Simulation summary

bare Pnma-NiSi(010) (shortest cell edge along b), Cl atom (bonded to Ga) of intact adsorbed GaCl3, surface coverage 0.89 nm⁻² by r2SCAN+rVV10 (remark: the thin slab distorts; the surface is metastable, as it has a lower form; partly dissociated, with a bond stretched by over 18%; at best metastable, as a reacted form is lower) => bond length Cl-Ga 2.14 Å, height above the adsorbate-free surface's top heavy atom 4.2 Å